DFT results

* TiNbWAl (P4mm), (110) surface, 6.9 Å film: PET-OMat-S (machine-learned potential) specific surface energy 2.2 J/m2
* BaVF6 (R-3m), (11-20) surface, 11.1 Å film: HISS (remark: doubtful: it includes the strain energy of another functional's geometry) specific surface energy 0.2 J/m2
* tetragonal Ca₃MgAg₂ (P4/mmm), (110) surface plane, 10.3 Å thick: PET-MAD-S 1.6 (machine-learned potential) specific surface energy 0.6 J/m2
* tetragonal Ir₄Ni (I4/m), (100) surface plane, 6.0 Å thick: vdW-DF3-opt2 (remark: doubtful: it includes the strain energy of another functional's geometry) specific surface energy 3.6 J/m2
* tetragonal BaSr₃Pd (I4mm), (100) surface plane, 6.0 Å thick: r2SCAN+SOC (remark: doubtful: it includes the strain energy of another functional's geometry) specific surface energy 0.4 J/m2
* monoclinic HfNb₂MoC₄ (C2/m), (010) surface plane, 7.9 Å thick: PET-MAD-S 1.6 (machine-learned potential) specific surface energy 3.3 J/m2
* orthorhombic NbSiC₂ (Pmn2₁), (100) surface plane, 9.5 Å thick: r2SCAN specific surface energy 1.9 J/m2
* tetragonal CaNiSiGe₂ (I4mm), (100) surface plane, 8.4 Å thick: vdW-DF-cx (remark: doubtful: it includes the strain energy of another functional's geometry) specific surface energy 1.1 J/m2
* monoclinic Pt₂Cu₅ (C2/c), (001) surface plane, 10.2 Å thick: PBEsol specific surface energy 2.2 J/m2
* orthorhombic UPt (Cmcm), (001) surface plane, 4.0 Å thick: r2SCAN (remark: doubtful: it includes the strain energy of another functional's geometry) specific surface energy 1.3 J/m2
* tetragonal UAsS (P4/nmm), (100) surface plane, 9.5 Å thick: PBEsol specific surface energy 1.3 J/m2
* monoclinic FePt (C2/m), (100) surface plane, 17.3 Å thick: rev-vdW-DF2 (remark: doubtful: it includes the strain energy of another functional's geometry) specific surface energy 2.0 J/m2
* orthorhombic In₃GaP₃Sb (Amm2), (010) surface plane, 8.4 Å thick: PET-OMat-S (machine-learned potential) specific surface energy 0.6 J/m2
* hexagonal Mg₃Y₃Zn₂Al (P6̄2m), (101̄0) surface plane, 13.1 Å thick: HSE06 (remark: doubtful: it includes the strain energy of another functional's geometry) specific surface energy 1.3 J/m2
* tetragonal LiAgMoO₄ (I4̄), (100) surface plane, 10.1 Å thick: PET-MAD-S 1.6 (machine-learned potential) specific surface energy 0.3 J/m2
* L12 Fe₃Ni, (111) surface plane, 8.0 Å thick: PBEsol specific surface energy 2.6 J/m2
* LaTiGe (P4/nmm), (100) surface, 8.2 Å film: HSE06 (remark: doubtful: it includes the strain energy of another functional's geometry) specific surface energy 1.2 J/m2
* ZrPdAg (P63/mmc), (11-20) surface, 9.4 Å film: MACE-MPA-0 (machine-learned potential) specific surface energy 1.2 J/m2
* orthorhombic Sc₂NiIn₂Sn₄ (Cmmm), (110) surface plane, 12.4 Å thick: r2SCAN+rVV10 (remark: doubtful: it includes the strain energy of another functional's geometry) specific surface energy 1.1 J/m2
* Y6FeSn2 (P-62m), (10-10) surface, 7.0 Å film: PET-OMat-S (machine-learned potential) specific surface energy 0.9 J/m2
* cubic Nb₃Cr (Fm3̄m), (110) surface plane, 11.2 Å thick: SOGGA specific surface energy 2.6 J/m2
* Ir2Sn3 (C2/c), (110) surface, 10.3 Å film: r2SCAN specific surface energy 1.3 J/m2
* tetragonal MgZr₄Rh₅ (P4/mmm), (110) surface plane, 9.2 Å thick: r2SCAN specific surface energy 1.5 J/m2
* monoclinic Mg₅Pd₆Sn (P2/m), (001) surface plane, 13.2 Å thick: HSE06 (remark: doubtful: it includes the strain energy of another functional's geometry) specific surface energy 1.2 J/m2
* Y2NiZn (P4/mmm), (110) surface, 4.8 Å film: SevenNet-0 (machine-learned potential) specific surface energy 0.7 J/m2
* tetragonal Hf₂TaNi (P4/mmm), (110) surface plane, 6.6 Å thick: PBEsol specific surface energy 2.1 J/m2
* rhombohedral B₄PAs₂Sb (R3m), (112̄0) surface plane, 5.1 Å thick: LDA (remark: doubtful: it includes the strain energy of another functional's geometry) specific surface energy 1.7 J/m2
* Sc2Ru3Al (Cmmm), (100) surface, 4.3 Å film: HSE06 (remark: doubtful: it includes the strain energy of another functional's geometry) specific surface energy 2.2 J/m2
* tetragonal ordered Mg₀.₇₅Zn₀.₂₅O (P4/nmm), (100) surface plane, 4.5 Å thick: HSE06 specific surface energy 2.3 J/m2
* rhombohedral NaLi₄NBr₂ (R3̄m), (112̄0) surface plane, 5.7 Å thick: HSE12s (remark: doubtful: it includes the strain energy of another functional's geometry) specific surface energy 0.3 J/m2
* Fe6SiGe2 (P-62m), (10-10) surface, 5.6 Å film: r2SCAN specific surface energy 1.7 J/m2
* MnFe2Ni3 (C2/m), (100) surface, 11.1 Å film: SOGGA (remark: doubtful: it includes the strain energy of another functional's geometry) specific surface energy 2.7 J/m2